TaAl3 (I4/mmm): theory against experiment

Lattice constant a: experiment: 5.433 Å (TiAl3 type (D0_22), face-centred tetragonal cell); 5.42 Å (D0_22, face-centred tetragonal cell) | calculated: PBEsol 3.867 Å
Lattice constant c: experiment: 8.54 Å (TiAl3 type (D0_22), face-centred F4/mmm cell); 8.553 Å (TiAl3 type (D0_22), face-centred tetragonal cell) | calculated: PBEsol 16.68 Å